Simulation summary

formula, symmetry, theory, bulk modulus in the Reuss approximation at 300 K computed with a machine-learned force field [GPa]
AgCu3NiSc, #160, "PET-OMat, Reuss's bound at 300 K (on a structure that the potential relaxed and DFT didn't)", 109